Computed values

## SrGaN [P4/nmm], uniaxial [100] strain of -3%
MACE-MPA-0 (machine-learned potential) results
wavenumber of the lowest-lying optical phonon at the Brillouin zone centre (negative if imaginary): 60.91 cm-1

## ZrCu4Sn [F-43m]
DFT-HSE06 results
wavenumber of the lowest-lying optical phonon at the Brillouin zone centre (negative if imaginary): 76.35 cm-1

## VPd7 [I4/mmm]
PET-OMAD-S (machine-learned potential) results
wavenumber of the lowest-lying optical phonon at the Brillouin zone centre (negative if imaginary): 106.8 cm-1

## Cs3SeO4H [P-43m], at the lattice parameters of Cs3SO4H
MACE-MPA-0 (machine-learned potential) results
wavenumber of the lowest-lying optical phonon at the Brillouin zone centre (negative if imaginary): -29.46 cm-1

## Ba2WO5 [Pnma]
DFT-PBEsol results
wavenumber of the lowest-lying optical phonon at the Brillouin zone centre (negative if imaginary): 42.17 cm-1
average high-frequency dielectric constant: 4.646
directionally averaged long-wavelength refractive index: 2.155

## K2CaIBr3 [Cm], +3% uniaxial strain along [010], other dimensions held
DFT-r2SCAN results
wavenumber of the lowest-lying optical phonon at the Brillouin zone centre (negative if imaginary): 40.47 cm-1
average high-frequency dielectric constant: 2.842
directionally averaged long-wavelength refractive index: 1.686

## Zr3SeS5 [R3], +1% biaxial strain in the (0001) plane
PET-OMAD-S+D3(BJ) (machine-learned potential) results
wavenumber of the lowest-lying optical phonon at the Brillouin zone centre (negative if imaginary): 78.77 cm-1

## He [Pm-3n]
SevenNet-l3i5+D3(BJ) (machine-learned potential) results
wavenumber of the lowest-lying optical phonon at the Brillouin zone centre (negative if imaginary): 92.93 cm-1

## ordered Cd0.25Zn0.75S0.75Se0.25 [R3m]
SevenNet-l3i5 (machine-learned potential) results
wavenumber of the lowest-lying optical phonon at the Brillouin zone centre (negative if imaginary): 39.80 cm-1

## Na3TeF [Pm-3m]
DFT-PBEsol results
wavenumber of the lowest-lying optical phonon at the Brillouin zone centre (negative if imaginary): 108.6 cm-1
mean κ_lat (T = 300 K): 1.560 W m-1 K-1
directionally averaged lattice thermal conductivity at 300 K without isotope scattering: 1.565 W m-1 K-1

## ordered K0.2Na0.8Br [R-3m]
DFT-HSE06 results
wavenumber of the lowest-lying optical phonon at the Brillouin zone centre (negative if imaginary): 36.25 cm-1

## BaZnAl3 [I-4m2]
PET-MAD-S 1.6 (machine-learned potential) results
wavenumber of the lowest-lying optical phonon at the Brillouin zone centre (negative if imaginary): 66.40 cm-1

## KBr2 [C2/m]
DFT-PBEsol results
wavenumber of the lowest-lying optical phonon at the Brillouin zone centre (negative if imaginary): 28.49 cm-1

## RbScZnBr6 [P312]
DFT-r2SCAN results
wavenumber of the lowest-lying optical phonon at the Brillouin zone centre (negative if imaginary): 43.20 cm-1
average high-frequency dielectric constant: 3.130
directionally averaged long-wavelength refractive index: 1.769
Δn (ne − no): -0.184

## VRuCu2 [P4/mmm]
HISS results
wavenumber of the lowest-lying optical phonon at the Brillouin zone centre (negative if imaginary): 165.0 cm-1

## RbAg2AuS2 [C2/m], under biaxial strain of -1.6% in the (010) plane
DFT-r2SCAN results
wavenumber of the lowest-lying optical phonon at the Brillouin zone centre (negative if imaginary): 49.02 cm-1
average high-frequency dielectric constant: 5.040
directionally averaged long-wavelength refractive index: 2.245

## OsO4 [I-42m], at 8 gigapascals
PET-OMat-S+D3(BJ) (machine-learned potential) results
wavenumber of the lowest-lying optical phonon at the Brillouin zone centre (negative if imaginary): 178.5 cm-1

## Al3NPAs [P3m1], at 16 GPa
DFT-r2SCAN results
wavenumber of the lowest-lying optical phonon at the Brillouin zone centre (negative if imaginary): 61.54 cm-1

## MgZn4Te5 [I-4m2]
DFT-r2SCAN results
wavenumber of the lowest-lying optical phonon at the Brillouin zone centre (negative if imaginary): 38.58 cm-1
mean κ_lat (T = 300 K): 12.67 W m-1 K-1
lattice thermal conductivity perpendicular to the c axis at 300 K: 14.48 W m-1 K-1
directionally averaged lattice thermal conductivity at 300 K without isotope scattering: 13.10 W m-1 K-1

## AgAlSnS4 [I-4], at the lattice parameters of AgAlSnSe4
DFT-PBEsol results
wavenumber of the lowest-lying optical phonon at the Brillouin zone centre (negative if imaginary): 57.22 cm-1
average high-frequency dielectric constant: 6.443
directionally averaged long-wavelength refractive index: 2.538

## Ag2AuTlTiO4 [P-42m]
DFT-HSE06 results
wavenumber of the lowest-lying optical phonon at the Brillouin zone centre (negative if imaginary): -109.4 cm-1

## chalcopyrite ZnSnAs2, under biaxial strain of +0.5% in the (001) plane
DFT (LDA) results
wavenumber of the lowest-lying optical phonon at the Brillouin zone centre (negative if imaginary): 63.48 cm-1

## LiLa2AuO2Te2 [P-4m2]
DFT-r2SCAN results
wavenumber of the lowest-lying optical phonon at the Brillouin zone centre (negative if imaginary): 31.62 cm-1
average high-frequency dielectric constant: 7.639
directionally averaged long-wavelength refractive index: 2.764

## Ca3BPO3 [P63/mmc]
r²SCAN+D4 results
wavenumber of the lowest-lying optical phonon at the Brillouin zone centre (negative if imaginary): 84.56 cm-1
average high-frequency dielectric constant: 4.559
directionally averaged long-wavelength refractive index: 2.135
Δn (ne − no): -0.117